Simulation summary

Compound & Symmetry & Case & Theory & Bulk elastic modulus [GPa] \\
\hline
monoclinic Ni$_{2}$Ca$_{3}$Sr$_{2}$ & C2/m, No. 12 & - & PET-OMat-S (machine-learned potential) & 24 \\
Hg2GeSiAs4 & Aem2 & - & PET-OMAD-S (machine-learned potential) & 60 \\
rhombohedral HfInAlMgO$_{6}$ & R3, No. 146 & - & r2SCAN & 190 \\
orthorhombic Mn$_{2}$Hf$_{2}$N & Cmmm, No. 65 & on the lattice of Hf2Ti2N & r2SCAN & 76 \\